With DFT-LDA, we obtain for As substituting for Sb in La2Sb (I4/mmm) (1 of 10 replaced) a substitution energy E_sub of -0.22 eV.
Calculations on As substituting for Te in NbMoSe2Te2 (P-6m2) (1 of 8 replaced) with SevenNet-l3i5 (machine-learned potential) (remark: doubtful: it includes the strain energy of another functional's geometry) yield a substitution energy E_sub of 0.07 eV.
Calculations on Ga substituting for Sn (site 2 of 2) in HfSn3O8 (P2/m) (1 of 6 replaced) with DFT (r2SCAN) (remark: doubtful: it includes the strain energy of another functional's geometry) yield a substitution energy E_sub of 2.07 eV.
Calculations on Ge substituting for Sn in Cu2FeSnS4 (Fmm2) (1 of 4 replaced) with PET-OMat-S (machine-learned potential) yield a substitution energy E_sub of 0.13 eV.
With r2SCAN+D4+SOC, we obtain for Te substituting for Bi in CaCdBiF (P4/nmm) (1 in 8) (remark: doubtful: it includes the strain energy of another functional's geometry) a substitution energy E_sub of -0.38 eV.
Calculations on Bi substituting for Te (site 1 of 5) in WMo3Se3Te5 (P3m1) (1 of 15 replaced) with optB88-vdW yield a substitution energy E_sub of 1.47 eV.
Calculations on Zn substituting for Cu in LiBeIrCu (F-43m) (1 of 8 replaced) with DFT (PBEsol) yield a substitution energy E_sub of -0.29 eV.
Calculations on As substituting for Si (site 3 of 5) in W4GeSi7 (Amm2) (1 in 14) with revPBE (remark: doubtful: it includes the strain energy of another functional's geometry) yield a substitution energy E_sub of 1.19 eV.
With DFT (PBE), we obtain for Cd substituting for Ga in GaFeO3 (R32) (1 of 8 replaced) (remark: not the ground state; doubtful) a substitution energy E_sub of 2.11 eV.
With optB88-vdW, we obtain for Ba substituting for Cs in CsHg2 (Fd-3m) (1 of 8 replaced) (remark: doubtful: it includes the strain energy of another functional's geometry) a substitution energy E_sub of -0.39 eV.
Calculations on In substituting for Si (site 2 of 2) in VSiC2 (P3m1) (1 of 8 replaced) with DFT (PBE) yield a substitution energy E_sub of 3.07 eV.
With DFT (PBE), we obtain for Pb substituting for In in In2GaAlO6 (P-6m2) (1 of 6 replaced) a substitution energy E_sub of 2.44 eV.
With SevenNet-l3i5 (machine-learned potential), we obtain for In substituting for Zr in HfZrSe3Te (Pm) (1 in 4) (remark: doubtful: it includes the strain energy of another functional's geometry) a substitution energy E_sub of 2.74 eV.
Calculations on Sn substituting for Al (site 3 of 3) in GaAl3B2N6 (Cm) (1 of 9 replaced) with DFT (PBE) (remark: doubtful: it includes the strain energy of another functional's geometry) yield a substitution energy E_sub of 5.83 eV.
Calculations on As substituting for P in zinc-blende InP (F-43m) (1 of 16 replaced) with PET-OMat-S+D3(BJ) (machine-learned potential) yield a substitution energy E_sub of 0.08 eV.
Calculations on S substituting for C (site 2 of 2) in Ta2NbC3 (C2/m) (1 in 15) with r2SCAN+SOC (remark: doubtful: it includes the strain energy of another functional's geometry) yield a substitution energy E_sub of 1.04 eV.
With r2SCAN+SOC, we obtain for Si substituting for As (site 4 of 6) in In5AlAs6 (P1) (1 of 12 replaced) (remark: doubtful: it includes the strain energy of another functional's geometry) a substitution energy E_sub of 1.85 eV.
Calculations on Bi substituting for Pb in Pb2ZrTiO6 (P4mm) (1 in 6) with DFT (PBE) (remark: doubtful: it includes the strain energy of another functional's geometry) yield a substitution energy E_sub of 1.76 eV.
Calculations on In substituting for Cd in rock-salt CdS (Fm-3m) (1 of 16 replaced) with PBE+D3(BJ) (remark: doubtful: it includes the strain energy of another functional's geometry) yield a substitution energy E_sub of -0.17 eV.
With PET-OMat-S (machine-learned potential), we obtain for Sn substituting for In (site 2 of 2) in ScInN2 (P-3m1) (1 in 9) a substitution energy E_sub of 0.14 eV.
Calculations on Ga substituting for Zn in ScZnAlO4 (R3m) (1 in 4) with DFT (PBEsol) yield a substitution energy E_sub of 0.88 eV.
With PET-OMat-S+D3(BJ) (machine-learned potential), we obtain for Er substituting for Al in layered hexagonal AlN (1 of 16 replaced) a substitution energy E_sub of 1.21 eV.
With optB88-vdW, we obtain for Zr substituting for Ti (next to 3 Ge and 7 Si) in ordered TiGe0.5Si1.5 (C2) (1 of 12 replaced) (remark: doubtful: it includes the strain energy of another functional's geometry) a substitution energy E_sub of -0.02 eV.
Calculations on I substituting for Te in HgTe (P3221) (1 in 12) with PET-OMAD-S (machine-learned potential) yield a substitution energy E_sub of -0.40 eV.
With DFT-LDA, we obtain for P substituting for S (next to 1 Sn and 2 Zr) in ZrSnS4 (P2/m) (1 of 16 replaced) (remark: doubtful: it includes the strain energy of another functional's geometry) a substitution energy E_sub of 1.61 eV.
With SCAN, we obtain for Cd substituting for Mg in C15 Mg2La (Fd-3m) (1 of 16 replaced) (remark: doubtful: it includes the strain energy of another functional's geometry) a substitution energy E_sub of -0.75 eV.
With DFT (PBEsol), we obtain for Ga substituting for Sn in SnSi5Ge6 (C2) (1 of 4 replaced) (remark: doubtful) a substitution energy E_sub of -0.18 eV.
With DFT (PBE), we obtain for P substituting for C (next to 1 Nb and 3 Si) in NbSiC2 (P63mc) (1 in 16) a substitution energy E_sub of -0.18 eV.
Calculations on O substituting for N (site 8 of 8) in ordered Ge0.5Si2.5N4 (Pm) (1 of 16 replaced) with MACE-MPA-0 (machine-learned potential) yield a substitution energy E_sub of -1.86 eV.
With PET-OMat-S (machine-learned potential), we obtain for Ag substituting for Au in L21 LuAu2In (1 of 16 replaced) a substitution energy E_sub of 0.64 eV.
Calculations on Si on a lattice site (site 1 of 2) in ST12 Ge (1 of 24 replaced) with DFT (r2SCAN) (remark: doubtful: it includes the strain energy of another functional's geometry) yield a substitution energy E_sub of 0.25 eV.
Calculations on B substituting for Si in Cu2HgSiSe4 (I-4) (1 of 4 replaced) with DFT-LDA (remark: doubtful: it includes the strain energy of another functional's geometry) yield a substitution energy E_sub of 1.18 eV.